- amorphous InGaZnO4, Ga atom (bonded to 5 O and 1 H; to 5 O without the defect; 1.86 Å from the defect) at interstitial H (charge -1; as H on metal; nearest metals Zn at 1.7 Å, Ga at 1.9 Å, In at 3.0 Å, In at 3.3 Å and Zn at 3.4 Å): r²SCAN (remark: such values missed their lab check; a learned potential made the glass; usually not the lowest form at this charge) NQCC C_Q for Ga-71 16.8 MHz, EFG asymmetry parameter η 0.84